First-principles data

LaBiO2Cl2 in P4mm
functional: HSE06
calculated E_g (direct): 3.85 eV
calculated band gap with SOC: 3.14 eV
calculated min. direct gap (incl. SOC): 3.46 eV

LaAgAl2 in Cmcm
functional: r²SCAN
intraband plasma frequency: 4.35 eV
Fermi velocity v_F (rms): 5.26 ×10⁵ m/s
resistivity–mean free path product (ρλ): 14.2 ×10⁻¹⁶ Ω m²
lowest plasma frequency ω_p: 3.40 eV
largest principal plasma frequency: 5.05 eV
resistivity–mean free path product along the best axis: 10.6 ×10⁻¹⁶ Ω m²